First-principles data

According to RPBE//r²SCAN+rVV10, the reaction Si* + 2 Al(CH3)3(g) → [2 Al in Si's place, with 2 CH3 adsorbed]* + Si(CH3)4(g) at a top Si atom (originally bonded to 4 O) on amorphous SiO₂ with 1.4 free OH groups per square nanometre (1.45 nm² cell) (remark: not checked against measurements; a state may be metastable; another Si also takes a fifth neighbour, which the equation doesn't show; one patch of a glass that a learned potential made; the site is in a strained three-membered ring; the surface is metastable, as it has a lower form) has a reaction energy of the conversion of -3.65 eV.